With r²SCAN+rVV10, we obtain for (CO2)(SO2F2) (P-421m, No. 113) an electron self-trapping energy of 2.56 eV and a depth of the self-trapped electron's level of 5.32 eV. Calculations on ThP2O7 (Pa-3) with r2SCAN meta-GGA yield an electron self-trapping energy of 1.72 eV, a depth of the self-trapped electron's level of 2.98 eV and a depth of the level of an electron self-trapped on Th of 2.98 eV. Calculations on KVO3·H2O (Pnma) with r2SCAN meta-GGA yield an electron self-trapping energy of 0.98 eV, a depth of the self-trapped electron's level of 2.14 eV and a depth of the level of an electron self-trapped on V of 2.14 eV. Calculations on Rb2TiO3 (C2/c, No. 15) with r2SCAN meta-GGA yield an electron self-trapping energy of 0.48 eV, a depth of the self-trapped electron's level of 1.79 eV and a depth of the level of an electron self-trapped on Ti of 1.79 eV. With r²SCAN+rVV10, we obtain for TiGeO4 (I-4m2, No. 119) (remark: no self-trapped carrier was found) an electron self-trapping energy of 0.00 eV. Calculations on BAs3O6 (P-1) with r²SCAN+rVV10 yield an electron self-trapping energy of 1.06 eV, a depth of the self-trapped electron's level of 3.11 eV and a self-trapping energy of an electron on a metal or metalloid of 1.06 eV. With r2SCAN meta-GGA, we obtain for Ag2CdTiO4 (P2/c, No. 13) (remark: no self-trapped carrier was found) an electron self-trapping energy of 0.00 eV. With r2SCAN meta-GGA, we obtain for Ca2Bi2O7 (P3121, No. 152) (remark: no self-trapped carrier was found) an electron self-trapping energy of 0.00 eV.